First-principles data

Crystal, Space group, System, Method, Formation energy [eV]
BCMo2, R-3m, "V(B)^×, 28-atom host supercell, chemical potentials taken from the elemental phases", PET-OMat-S (machine-learned potential), -0.26